palladium(II) sulfide (PdS) (No. 131), (1 0 1) slab by DFT (r2SCAN) => ionization potential 5.70 eV
BeSnSb2 (I-42d), (110) surface by r2SCAN+rVV10 => ionization potential 4.73 eV
InSi$_{3}$C$_{3}$N (No. 6), (0 1 0) slab by DFT (r2SCAN) => ionization potential 4.65 eV
GeSbS (No. 12), (1 0 0) slab by r2SCAN+rVV10 => ionization potential 4.91 eV
iron zirconium fluoride (FeZrF$_{6}$) (No. 148), (01$\bar{1}$2) slab by DFT (r2SCAN) => ionization potential 4.92 eV
NiTiF6 (R-3), (01-12) surface by DFT (r2SCAN) => ionization potential 8.09 eV
orthorhombic magnesium germanium nitride (No. 33), (1 0 0) slab by DFT (r2SCAN) => ionization potential 4.97 eV
Pb3O4 (Pbam), (110) surface by DFT (r2SCAN) => ionization potential 5.52 eV
defect chalcopyrite cadmium gallium sulfide (No. 82), (1 1 0) slab by DFT (r2SCAN) => ionization potential 6.42 eV
Mg$_{2}$Cu$_{3}$AsO$_{6}$ (No. 167), (11$\bar{2}$0) slab by DFT (r2SCAN) => ionization potential 5.01 eV
barium indium telluride (BaIn$_{2}$Te$_{4}$) (No. 66), (0 1 1) slab by r2SCAN+rVV10 => ionization potential 5.75 eV
sodium copper selenide (NaCu$_{3}$Se$_{2}$) (No. 12), (0 0 1) slab by DFT (r2SCAN) => ionization potential 2.96 eV
Ca2InRuO6 (C2/m), (31-1) surface by DFT (r2SCAN) => ionization potential 5.74 eV
TlAsO4 (I41/a), (001) surface by r2SCAN+rVV10 => ionization potential 8.25 eV
ScInTe3 (Cmc21), (010) surface by r2SCAN+rVV10 => ionization potential 5.46 eV
Sr$_{2}$SiS$_{4}$ (No. 11), (1 0 $\bar{1}$) slab by DFT (r2SCAN) => ionization potential 4.74 eV
Ca2GeO4 (Pnma), (100) surface by DFT (r2SCAN) => ionization potential 4.77 eV
lanthanum aluminum oxide (La$_{3}$AlO$_{6}$) (No. 36), (1 1 0) slab by r2SCAN+rVV10 => ionization potential 4.80 eV
monoclinic gadolinium(III) oxide (No. 12), (2 0 $\bar{1}$) slab by DFT (r2SCAN) => ionization potential 6.09 eV
scandium indium sulfide (ScInS$_{3}$) (No. 36), (0 1 0) slab by r2SCAN+rVV10 => ionization potential 6.74 eV
dysprosium protactinium oxide (DyPaO$_{4}$) (No. 123), (1 0 1) slab by DFT (r2SCAN) (remark: 4f levels left out) => ionization potential 6.49 eV
barium ruthenium oxide (BaRuO$_{4}$) (No. 88), (0 0 1) slab by DFT (r2SCAN) => ionization potential 4.95 eV
GaZnON (No. 26), (0 1 0) slab by DFT (r2SCAN) => ionization potential 4.77 eV
In$_{2}$AgSbTe$_{2}$ (No. 119), (0 0 1) slab by DFT (r2SCAN) => ionization potential 5.05 eV